DFT results

Formula; Case; Theory; Remark; Result
gaseous WCl4(NCO); name: tetrachloro(isocyanato)tungsten; ωB97M-V//ωB97X-D3(BJ); not checked against measurements; adiabatic ionization energy 8.56 eV
gaseous RuOBr; name: bromooxoruthenium; r2SCAN-D4//ωB97X-D3(BJ); "not checked against measurements; a ground state's spin is unsure"; "adiabatic ionization energy 9.24 eV; vertical first electron affinity 1.95 eV; adiabatic electron affinity Eea 2.39 eV"
gaseous PtBr2; name: platinum dibromide; CCSD(T)//ωB97X-D3(BJ); "not checked against measurements; a ground state's spin is unsure"; adiabatic ionization energy 10.05 eV
gaseous CF2ClBr; name: bromochlorodifluoromethane; r2SCAN-D4//ωB97X-D3(BJ); -; adiabatic ionization energy 10.73 eV
gaseous Ru(O)H2; name: dihydridooxoruthenium; CCSD(T)//ωB97X-D3(BJ); not checked against measurements; "IP_ad (cation rearranges during geometry optimization) 8.12 eV; vertical first electron affinity 1.26 eV; adiabatic electron affinity Eea 1.72 eV; VDE (anion) 2.10 eV"
gaseous CuCl(PF3); name: chloro(trifluorophosphine)copper; B2GP-PLYP-D3(BJ)//ωB97X-D3(BJ); "not checked against measurements; the double hybrid and the other functionals disagree; an electronic state is unsure"; adiabatic ionization energy 11.04 eV
gaseous CH3SSCH2; -; ωB97M-V//ωB97X-D3(BJ); not checked against measurements; IP_ad (cation rearranges during geometry optimization) 6.76 eV
gaseous SiCl2I; name: dichloroiodosilyl radical; PBE0-D3(BJ)//ωB97X-D3(BJ); -; adiabatic ionization energy 7.69 eV
gaseous AsCl2(NHtBu); name: (tert-butylamino)dichloroarsine; PBE0-D3(BJ)//ωB97X-D3(BJ); "not checked against measurements; the ion is at best metastable"; adiabatic ionization energy 8.47 eV
gaseous PCl(NCO); name: chloro(isocyanato)phosphorus; ωB97M-V//ωB97X-D3(BJ); not checked against measurements; adiabatic ionization energy 8.08 eV
gaseous SiI3; name: triiodosilyl radical; ωB97M-V//ωB97X-D3(BJ); -; adiabatic ionization energy 7.22 eV
gaseous GeFBr3; name: tribromofluorogermane; r2SCAN-D4//ωB97X-D3(BJ); not checked against measurements; "adiabatic ionization energy 10.44 eV; vertical first electron affinity 1.14 eV; adiabatic electron affinity Eea 2.36 eV; VDE (anion) 3.45 eV"
gaseous Se; name: selenium atom; ωB97M-V//ωB97X-D3(BJ); not checked against measurements; adiabatic ionization energy 9.71 eV
gaseous RuS3; name: ruthenium trisulfide; PBE0-D3(BJ)//ωB97X-D3(BJ); "not checked against measurements; the double hybrid and the other functionals disagree"; "IP_ad (cation rearranges during geometry optimization) 8.13 eV; adiabatic electron affinity Eea 3.13 eV; VDE (anion) 3.15 eV"
gaseous RuO2I; name: iododioxoruthenium; PBE0-D3(BJ)//ωB97X-D3(BJ); "not checked against measurements; a ground state's spin is unsure"; adiabatic ionization energy 9.72 eV
gaseous NF2Cl; name: chlorodifluoroamine; ωB97M-V//ωB97X-D3(BJ); not checked against measurements; "adiabatic ionization energy 11.16 eV; adiabatic electron affinity for forming the anion as weakly bound fragments 2.27 eV"